| crystal | space group | system | method | remark | result |
|---|---|---|---|---|---|
| N3 Nb4 | No. 139 | point defect Cd_Nb, lowest-energy inequivalent site, rich limits bounded by the elemental phases or spontaneous vacancy formation, competing compounds not considered | PBEsol on r2SCAN geometries | not checked against measurements | Cd impurity formation energy in the Nb-rich limit, referenced to bulk Cd 3.55 eV; Cd impurity formation energy in the N-rich limit, referenced to bulk Cd 1.52 eV |
| extra Co atom in densified amorphous SiO2 | - | charge state +1, EF at midgap, averaged over the lowest-energy site of each cell | PBEsol on r2SCAN geometries | not checked against measurements; the glass is a bond-switching model | solution energy with bulk cobalt as the reference state 3.39 eV; solution energy relative to a free Co atom -2.43 eV |
| glassy Na2Si2O5 | - | one H2O molecule, lowest-energy site in one cell, centered 1.42 Å from the nearest atom of the pristine glass, shortest contact H–O 1.56 Å | r2SCAN on r2SCAN+rVV10 geometries | not checked against measurements; a learned potential made the glass; bonds of the glass change; for the intact gas, which may also react with the glass | incorporation energy relative to the isolated gas species (negative if bound) -1.21 eV |
| additional phosphorus atom in the amorphous Ta4N matrix | - | atom relaxed after insertion at the largest voids, unweighted mean over sites | PBEsol on r2SCAN geometries | not checked against measurements; a learned potential made the glass | solution energy with bulk phosphorus as the reference state -2.58 eV |
| interstitial Ni in phosphosilicate glass, one P to every eight Si | - | charge state +1, EF at midgap, averaged over the lowest-energy site of each cell | r²SCAN | not checked against measurements; the glass is a bond-switching model | solution energy with bulk nickel as the reference state 1.95 eV; solution energy relative to a free Ni atom -2.64 eV |
| Al1 Ir1 | No. 221 | point defect K_Al | PBEsol on r2SCAN geometries | not checked against measurements; may not be converged with the cell's size | heat of solution of potassium (references: bulk K and bulk Al) 5.48 eV |
| ZrN | Fm-3m | Be on N's site | r²SCAN | not checked against measurements | Be impurity formation energy, referenced to bulk Be and N2 4.81 eV |
| an extra Rh atom in amorphous Hf2Si2O5N2 | - | charge 0, mean over cells' lowest sites | PBEsol on r2SCAN geometries | not checked against measurements; a learned potential made the glass | solution energy with bulk rhodium as the reference state 2.19 eV; solution energy relative to a free Rh atom -4.48 eV |
| diniobium nitride | No. 162 | point defect Cl_i, energetically most favorable site, Cl supplied by HCl precursor, H2 given off | RPBE on rescaled r2SCAN geometries | not checked against measurements; the lowest interstitial has a host atom off its site, which may take a high barrier to reach; in the undisturbed crystal it would dissolve less, bind to vacancies more strongly and perhaps move faster | energy of solution ΔE_sol (ZPE not included) 5.08 eV; solution energy including r2SCAN zero-point energy 5.10 eV |
| VN | P-6m2 | Sn on V's site | r²SCAN | not checked against measurements | heat of solution of tin (references: bulk Sn and bulk V) 6.81 eV |
| zirconium disilicide | No. 63 | point defect Ti_Si, most favorable crystallographically distinct site | RPBE on r2SCAN geometries | not checked against measurements | heat of solution of titanium (references: bulk Ti and bulk Si) 0.61 eV |
| titanium disilicide | No. 70 | point defect Os_Si | r²SCAN | not checked against measurements | heat of solution of osmium (references: bulk Os and bulk Si) 1.50 eV |
| titanium | No. 194 | point defect Cd_Ti | RPBE on r2SCAN geometries | not checked against measurements | E_sol(Cd) vs. bulk Cd 0.27 eV |
| Ta | P42/mnm | interstitial C, most stable site, C next to 7 Ta, C taken from CH4 with release of H2 | r²SCAN | this method missed its lab check on heats of solution | energy of solution ΔE_sol (ZPE not included) 0.48 eV; solution energy E_sol including zero-point energy -0.09 eV |
| ruthenium aluminide | No. 221 | vanadium on the Ru site | PBEsol on r2SCAN geometries | not checked against measurements | heat of solution of vanadium (references: bulk V and bulk Ru) 0.80 eV |
| titanium carbide | No. 225 | point defect S_i, most stable site, S replaces C and kicks it off its lattice site, S bonded to 6 Ti, displaced C off-lattice, S referenced to S2 gas | r²SCAN | not checked against measurements; the lowest interstitial has a host atom off its site, which may take a high barrier to reach; in the undisturbed crystal it would dissolve less, bind to vacancies much more strongly and perhaps move faster | energy of solution ΔE_sol (ZPE not included) 2.46 eV; solution energy E_sol including zero-point energy 2.52 eV |
| additional tungsten atom in the amorphous Al3O3N matrix | - | charge state 0, ground-state site in each structural model, averaged over models | r²SCAN | not checked against measurements; a learned potential made the glass | solution energy with bulk tungsten as the reference state 5.65 eV; solution energy relative to a free W atom -2.28 eV |
| molybdenum phosphide | No. 187 | point defect Hf_Mo | PBEsol on r2SCAN geometries | not checked against measurements | heat of solution of hafnium (references: bulk Hf and bulk Mo) -0.54 eV |
| Ta4N5 | I4/m | Rh on Ta's site, rich limits set by the pure elements or spontaneous vacancies, ignoring other compounds | optB86b-vdW on r2SCAN geometries | not checked against measurements | Rh impurity formation energy in the Ta-rich limit, referenced to bulk Rh 4.78 eV; Rh impurity formation energy in the N-rich limit, referenced to bulk Rh 2.22 eV |
| ditungsten carbide | No. 162 | point defect Be_C, lowest-energy inequivalent site, rich limits bounded by the elemental phases or spontaneous vacancy formation, competing compounds not considered | optB86b-vdW on r2SCAN geometries | not checked against measurements | Be impurity formation energy in the W-rich limit, referenced to bulk Be 1.49 eV; Be impurity formation energy in the C-rich limit, referenced to bulk Be 1.65 eV |
| amorphous Y2Si2O7 | - | one H2 molecule, at one cell's lowest site, centred 2.44 Å from the nearest atom of the undisturbed glass, closest contact H to O 2.24 Å | r2SCAN+rVV10 | not checked against measurements; a learned potential made the glass | incorporation energy relative to the isolated gas species (negative if bound) -0.12 eV; zero-point energy correction to the solution energy 0.14 eV |
| Ti2CN | I41/amd | La on Ti's site, an ordered alloy | RPBE on r2SCAN geometries | not checked against measurements | heat of solution of lanthanum (references: bulk La and bulk Ti) 5.65 eV |
| N3 Ta4 | No. 139 | point defect Bi_N, B1-derived structure with ordered vacancies, energetically preferred inequivalent site | RPBE on r2SCAN geometries | not checked against measurements | Bi impurity formation energy, referenced to bulk Bi and N2 11.15 eV |
| an extra W atom in amorphous Si4O5N2 | - | charge +2, Fermi level at mid-gap, mean over cells' lowest sites | HSE06 on r2SCAN geometries | not checked against measurements; a learned potential made the glass | solution energy relative to a free W atom -1.94 eV |